{"formula": "cleavage of the Hf–O bond of the hafnium silicate cluster model Hf(OH)3-OSi(OH)3 by OH⁻ in water", "case": "hydrolysis reaction, 3 additional explicit waters, etchant concentration 1 mol/L", "xc": "r2SCAN-D4/SMD//B3LYP-D4", "remark": "this method missed its lab check; includes the metal's uptake of water; the metal may hold too few waters; forms with a further bridge, which can be much lower, were left out", "complexation free energy at 25 °C (reactant complex minus separated reactants) [kJ mol⁻¹]": -87.7, "relative Gibbs free energy of the Hf–O cleavage TS at 25 °C (separated reactants = 0) [kJ mol⁻¹]": -41.0, "relative Gibbs energy of the post-reaction complex (25 °C, separated reactants as zero) [kJ mol⁻¹]": -71.3}
{"formula": "reaction Ru(acac)3* → Ru(acac)2* + acac* on Al-terminated RuAl(100)", "case": "acac: acetylacetonate", "xc": "harmonic transition-state theory on optB88-vdW//rev-vdW-DF2", "remark": "the same calculation in rev-vdW-DF2 missed its lab check on barriers; the path may rise further; only an estimate, as no saddle converged", "base-10 logarithm of the forward reaction rate constant in s⁻¹ at 200 °C": 7.9, "base-10 logarithm of the forward reaction rate constant in s⁻¹ at 300 °C": 8.9, "base-10 logarithm of the forward reaction rate constant in s⁻¹ at 400 °C": 9.6, "base-10 logarithm of the per-site reverse rate constant in s⁻¹ at 300 °C and unit coverages": -29.0, "common logarithm of the reaction probability per molecule striking the surface from the gas at 300 °C": 0.0}
{"formula": "non-crystalline SiO2 with 4.1 surface OH groups per square nanometer", "case": "WF6 adsorbed on a full inhibitor layer of bis(dimethylamino)dimethylsilane (bound by SiMe2(NMe2)2 + H* → SiC4H12N* + C2H7N; 2.1 per nm²), A = 1.45 nm² per cell", "xc": "transition-state theory on optB88-vdW//r2SCAN+rVV10", "remark": "not checked against measurements; one patch of a glass that a learned potential made; the slab has a lower form; with estimated vibrations", "decadic logarithm of the molecular desorption rate constant in s⁻¹ at 250 °C": 11.3, "decadic logarithm of the molecular desorption rate constant in s⁻¹ at 400 °C": 12.3, "decadic logarithm of the molecular desorption rate constant in s⁻¹ at 550 °C": 12.8}
{"formula": "the aqueous cleavage of the Si-C bond of Si(OH)3-CH2Cl (a cluster model of a low-k film, as made or after a plasma) by HF2⁻", "case": "3 further explicit waters, etchant at 1 mol/L, associative path", "xc": "ωB97M-V/SMD//B3LYP-D4", "remark": "this method missed its lab check", "electronic energy of the entrance-channel complex relative to the separated-reactant asymptote [kJ mol⁻¹]": -58.4, "TS1 electronic energy relative to infinitely separated reactants (Si-F bond forming, H transferring) [kJ mol⁻¹]": -17.3, "electronic energy change on forming the intermediate adduct from the isolated reactants [kJ mol⁻¹]": -37.2, "electronic energy at the second saddle point (breaking Si···C bond, 3 transfers of H) with the separated reactants taken as zero [kJ mol⁻¹]": 64.4, "electronic energy ΔE of the product complex referenced to the free reactants [kJ mol⁻¹]": -159.2}
{"formula": "gaseous Te(CF3)2", "xc": "PBE0-D3(BJ)", "magnitude of the dipole moment [D]": 1.57, "HOMO energy, E_HOMO [eV]": -7.39, "theoretical HOMO–LUMO gap [eV]": 5.26, "zero-point vibrational energy [kJ mol⁻¹]": 73.1, "absolute entropy at 298 K (standard state) [J/(mol K)]": 406, "wavenumber of the strongest IR-active mode in the harmonic approximation [cm-1]": 1198}
{"formula": "(2×1)-reconstructed Si(100) carrying one H on every dimer atom", "case": "etch step (*Ge)(*Si)(*SiH)SiF + HF(g) → (*Ge)(*SiH)SiF2 + *SiH (HF breaking the Si-Si back bond; Ge in place of one of the site's Si neighbours), surface area of 1.18 nm² per cell", "xc": "transition-state theory on RPBE//r2SCAN+rVV10", "remark": "r2SCAN+rVV10 missed its lab check on barriers", "log10(rate/s⁻¹) per free site, from the gas at 1 Torr and 25 °C": -21.7, "log10(rate/s⁻¹) per free site, from the gas at 1 Torr and 250 °C": -11.1, "log10(rate/s⁻¹) per free site, from the gas at 1 Torr and 600 °C": -5.3}
{"formula": "orthorhombic NiSi", "sg": "Pnma, no. 62", "case": "unsupported 0.77-nm-thick nanosheet with (100) faces, made, 12 atomic layers thick, terminated on each side by Si 0.87 Å above the next Ni plane before relaxation, ordered top-side Cl adsorption at 5.4×10¹⁴ atoms/cm²", "xc": "RPBE on rescaled r2SCAN geometries", "remark": "not checked against measurements", "energy of adsorption per chlorine atom from 1/2 Cl2, negative when bound, neglecting zero-point vibrations [eV]": -1.85}
{"formula": "hawleyite (CdS)", "case": "B_{i}, each chemical potential set to the energy per atom of the pure element", "xc": "r2SCAN with HSE06 band edges", "remark": "a lower state may be missing; an unsure finite-size correction; not checked against measurements", "formation energy with the Fermi level at midgap [eV]": 1.94, "defect charge state q (E_F at midgap) [e]": 3}
{"formula": "acetic acid adsorbed on bare β-Si3N4(0001)", "case": "coverage 0.67 per nm², intact", "xc": "RPBE-D3//r2SCAN+rVV10", "remark": "not checked against measurements; the surface is metastable, as it has a lower form; at best metastable, as a reacted form is lower in r2SCAN+rVV10", "E_slab+ads − E_slab − E_ads,free [eV]": -2.21}
{"formula": "gas-phase dissociative ionization e⁻ + Ni(MeCp) → Ni + MeCp⁺ + 2 e⁻", "xc": "r2SCAN-D4//ωB97X-D3(BJ)", "remark": "not checked against measurements; an electronic state is unsure; a ground state's spin is unsure", "thermodynamic energy threshold E_thr at 0 K [eV]": 10.46}
{"formula": "the gas-phase reaction ZrBr4 + HF → ZrFBr3 + HBr", "xc": "ωB97M-V//PBE0-D3(BJ)", "remark": "not checked against measurements", "ΔH_298K for the reaction [kJ mol⁻¹]": -26.5, "reaction Gibbs free energy at 298 K and 1 bar [kJ mol⁻¹]": -33, "reaction Gibbs free energy at 500 K and 1 bar [kJ mol⁻¹]": -38, "reaction Gibbs free energy at 700 K and 1 bar [kJ mol⁻¹]": -43}
{"formula": "bare Mo(110)", "case": "HfCl4 adsorbed on a full inhibitor layer of 3-hexyne (bound by hexyne → C6H9* + ½ H2; 3.3 per nm²), 1.54 nm² cell, gas at 10 Pa", "xc": "transition-state theory on rev-vdW-DF2//r2SCAN+rVV10", "remark": "not checked against measurements; with estimated vibrations", "log10 θ_mol,eq (fractional, non-reactive) at 250 °C": -9.4}
{"formula": "amorphous In-Zn oxide (In:Zn = 5:1)", "case": "Zn atom (bonded to 4 O; 3.86 Å from the defect) at an O vacancy holding one H (charge +1; as H on metal; the missing O was bonded to 4 In; nearest metals In at 2.0 Å, In at 2.2 Å, In at 2.8 Å, In at 3.0 Å and In at 3.6 Å)", "xc": "HSE06 on r2SCAN geometries", "remark": "such values missed their lab check; a learned potential made the glass", "⁶⁷Zn quadrupole coupling constant (C_Q) [MHz]": -18.3}
{"formula": "non-defect Ga-O bond near the interface of a-In3GaZn2O8 covered by a-Al2O3", "case": "0.4 Å into the amorphous Al2O3 from interface 1, total charge 0, reaction: Ga-O + H2O → Ga-OH + H-O", "xc": "HSE06", "remark": "one path at one site in one model; not checked against measurements", "energy change from the isolated neutral site and gaseous H2O to the initial state [eV]": 0.05, "relative energy of the transition state (zero: separated neutral site and H2O gas molecule) [eV]": 0.92}
{"formula": "gas-phase reaction Ga(NH2)2(NMe2) → Ga(NH2)2 + NMe2", "xc": "a collision-limit estimate on r2SCAN-D4//PBE0-D3(BJ)", "remark": "not checked against measurements", "log10 of the upper-bound first-order rate constant (s⁻¹) in the high-pressure limit at 200 °C": -12.2, "log10 of the upper-bound first-order rate constant (s⁻¹) in the high-pressure limit at 300 °C": -6.8, "log10 of the upper-bound first-order rate constant (s⁻¹) in the high-pressure limit at 400 °C": -2.9}
{"formula": "non-crystalline TiO2 with 4.1 surface OH groups per square nanometer", "case": "reaction O-[C3H9Si]* + MoCl5 → O-MoCl4* + [C3H9Si]Cl at a full inhibitor layer of (dimethylamino)trimethylsilane (bound by SiMe3(NMe2) + H* → SiC3H9* + C2H7N; 3.4 per nm²), less one molecule per cell,, 1.46 nm² supercell, gas pressure 10 Pa", "xc": "transition-state theory on rev-vdW-DF2//r2SCAN+rVV10", "remark": "not checked against measurements; from a constrained structure, not a true saddle; one patch of a glass that a learned potential made; the separated products may be too high; the true top may be higher; with estimated vibrations", "log₁₀ of the net reaction rate per surface site (s⁻¹) at 250 °C, side reactions ignored": 2.7, "log₁₀ of the net reaction rate per surface site (s⁻¹) at 400 °C, side reactions ignored": 1.7, "log₁₀ of the net reaction rate per surface site (s⁻¹) at 550 °C, side reactions ignored": 1.2}
{"formula": "reaction MoH(NH3)Cp2* → MoHCp2* + NH3* on Mo/N-terminated β-Mo2N(001)", "xc": "harmonic transition-state theory on optB88-vdW//rev-vdW-DF2", "remark": "the same calculation in rev-vdW-DF2 missed its lab check on barriers", "base-10 logarithm of the forward reaction rate constant in s⁻¹ at 200 °C": 8.0, "base-10 logarithm of the forward reaction rate constant in s⁻¹ at 300 °C": 9.1, "base-10 logarithm of the forward reaction rate constant in s⁻¹ at 400 °C": 9.8}
{"formula": "parallel bilayer of CdI2-type CaCl2 on InSe in AbbA BcA stacking", "case": "site letters run upward, cations lowercase and anions uppercase, layers constrained to equal in-plane lattice constants", "xc": "optB86b-vdW", "remark": "not checked against measurements", "ΔV (top vacuum − bottom vacuum) [mV]": 125.3, "ω_shear (rigid layers) [cm-1]": 16.7, "rigid-layer LBM frequency [cm-1]": 32.6}
{"formula": "reaction Ti(CH3CH(CH3)O)2(NH2)* → Ti(CH3CH(CH3)O)2* + NH2* on N/Ti-terminated TiN(100)", "xc": "rev-vdW-DF2", "remark": "this method missed its lab check", "activation energy from the adsorbed reactant [eV]": 1.30}
{"formula": "a Si dangling bond (backed by three Si) near the interface of HfO2/SiO2 on Si(001)", "case": "0.7 Å into the Si from interface 4, the lower (001) face of Si against SiO2", "xc": "HSE06", "remark": "one site in one model; shallow levels aren't counted", "ground-state charge state in the p-type limit (E_F at the Si VBM) [e]": 0.00, "stable charge state at the Si CBM [e]": -1}
{"formula": "In-Ga-Zn oxide (amorphous, 5:1:6 metal atomic ratio)", "case": "Zn atom (bonded to 5 O at 2.02 to 2.22 Å), quenched, defect-free, sample ID 2", "xc": "r2SCAN", "remark": "such values missed their lab check; a learned potential made the glass", "⁶⁷Zn quadrupole coupling constant (C_Q) [MHz]": 24.6, "quadrupolar asymmetry": 0.55}
{"formula": "cubic Ag2ScAl", "sg": "Fm-3m, no. 225", "case": "orientation-averaged, single crystal, diffuse surface scattering (p = 0)", "xc": "r2SCAN + spin-orbit coupling + a Boltzmann size-effect model", "remark": "not checked against measurements; its bulk resistivity comes from a calculation that missed its lab check", "resistivity of a 5 nm wide square wire at 295 K [μΩ-cm]": 46.8, "resistivity of a 10 nm wide square wire at 295 K [μΩ-cm]": 31.9, "resistivity of a 20 nm wide square wire at 295 K [μΩ-cm]": 24.5, "resistivity of a 50 nm wide square wire at 295 K [μΩ-cm]": 20.2}
{"formula": "gas-phase dissociative ionization e⁻ + SnCl2(NCMe) → SnCl(NCMe) + Cl⁺ + 2 e⁻", "case": "NCMe: acetonitrile", "xc": "ωB97M-V//ωB97X-D3(BJ)", "remark": "not checked against measurements", "thermodynamic energy threshold E_thr at 0 K [eV]": 17.07}
{"formula": "amorphous In-Zn-O with In:Zn = 1:3", "case": "Zn atom (bonded to 4 O; 3.08 Å from the defect) at an O vacancy holding one H (charge +1; as H on metal; the missing O was bonded to 1 In and 3 Zn; nearest metals Zn at 1.9 Å, Zn at 2.0 Å, In at 2.3 Å, Zn at 2.4 Å and Zn at 3.1 Å)", "xc": "r2SCAN", "remark": "such values missed their lab check; a learned potential made the glass", "⁶⁷Zn quadrupole coupling constant (C_Q) [MHz]": 11.7, "quadrupolar asymmetry": 0.87}
{"formula": "hexagonal wurtzite Al0.75Sc0.25N with a cation-site Mg fraction of 4.17% and an anion-site O fraction of 4.17%", "case": "zero external stress, random alloy modelled by one Al34Sc12Mg2N46O2 SQS", "xc": "HSE06", "remark": "the same calculation in r2SCAN+rVV10 missed its lab check", "ε_∞,⊥": 4.55, "high-frequency dielectric constant parallel to the c axis": 4.72}
{"formula": "orthorhombic Si2N2O", "sg": "Cmc21, no. 36", "case": "Ru_{i}, lowest-energy state along the hop path", "xc": "HSE06", "remark": "a rival form or path lies close; the supercell may bias an open shell's anisotropy; not checked against measurements", "lowest eigenvalue of the elastic dipole tensor in charge state +1, with the Fermi level at the VBM (positive for lattice expansion) [eV]": -1.1, "intermediate principal double-force moment of the defect (elastic dipole, positive = expansive), charge +1, Fermi level at the top of the valence band [eV]": -0.6, "maximum principal elastic dipole, charge +1, E_F − E_VBM = 0 (positive for expansion) [eV]": 1.0}
{"formula": "the gas-phase dissociative electron attachment e⁻ + GeMeF2 → GeF2⁻ + CH3", "xc": "r2SCAN-D4//ωB97X-D3(BJ)", "remark": "not checked against measurements", "thermodynamic energy threshold E_thr at 0 K [eV]": 0.16}
{"formula": "amorphous In-Ga-O with In:Ga = 1:1", "case": "O atom (bonded to 1 In and 2 Ga at 1.84 to 2.23 Å), quenched, defect-free, sample ID 3", "xc": "HSE06 on r2SCAN geometries", "remark": "such values missed their lab check; a learned potential made the glass", "nuclear quadrupole coupling constant C_Q of ¹⁷O [MHz]": 5.59}
{"formula": "wurtzite AlN", "sg": "P63mc", "case": "W on Al's site, in its lowest form at each charge", "xc": "DD-r2SCAN", "remark": "not checked against measurements", "transition level ε(2+/+) measured from the VBM [eV]": 2.62, "pressure derivative of the (+2/+1) level position above the valence-band maximum [meV/GPa]": 0, "pressure dependence of the (+2/+1) level depth below E_C, d(E_C − E_T)/dP [meV/GPa]": 44}
{"formula": "baddeleyite-type HfO2", "case": "Co_{i}, spin state with total moment 2 μB for defect charge +3 and 1 μB for defect charge +2", "xc": "HISS + one-dimensional multiphonon theory with HSE06 coupling", "remark": "the host also self-traps holes; the repulsion is overstated; such values missed their lab check badly, and real capture can be far faster", "direct NMP hole capture cross section, 300 K, charge state +2 [cm²]": 1.8e-20}
{"formula": "monoclinic InGaZnO4", "sg": "P2/m, no. 10", "case": "nearest-neighbor Zn_{Ga}–N_{O} pair, Ga and Zn ordered in rows, charge +3, spin 1/2, on the O site with 1 Ga and 3 In at a mean 2.15 Å, about C1 symmetry, nucleus: In with 5 O at 2.05 to 2.27 Å and 1 N at 2.28 Å, 2.28 Å from the atom with the most spin", "xc": "HSE06", "remark": "the isotropic part lacks core polarization", "¹¹⁵In hyperfine A-tensor eigenvalue with the smallest absolute value [MHz]": 46.2, "intermediate-magnitude principal value of the ¹¹⁵In hyperfine tensor [MHz]": 47.6, "largest-magnitude principal value of the ¹¹⁵In hyperfine tensor [MHz]": 74.4}
{"formula": "the aqueous cleavage of the Ge-O bond of Ge(OH)3-OSiH3 (a cluster model of SiGe's oxide) by H2O2 (keeping its O-O bond)", "case": "3 further explicit waters, etchant at 1 mol/L, associative path", "xc": "LC-ωPBE-D3(BJ)/SMD//B3LYP-D4", "remark": "this method missed its lab check; the change with temperature is unreliable", "per-bond log10 TST rate (rate in s⁻¹) for 1 M etchant at T = 80 °C": -0.2}